Simulation summary

At the DFT-HSE06 level, Mn_W–H_ad complex in free-standing monolayer 2H-WSe2 shows a most stable charge with Fermi level in mid gap of 0.00 e, a highest stable charge of 1 e and a lowest stable charge of -1 e.
According to rev-vdW-DF2, Cr on N's site in free-standing monolayer h-BN has a most stable charge with Fermi level in mid gap of 0.00 e.